DFT results

- trigonal ScAlTe₃ [P3m1, trigonal]: HSE06 hybrid DFT calculated E_g (direct) 1.203 eV
- tetragonal CaTiO₃ [P4mm, tetragonal]: DFT (PBE) calculated E_g (direct) 2.864 eV; vs experiment: CaTiO3 (orthorhombic perovskite, Pnma): smallest direct gap 3.5 eV (Gamma-Gamma, approximate)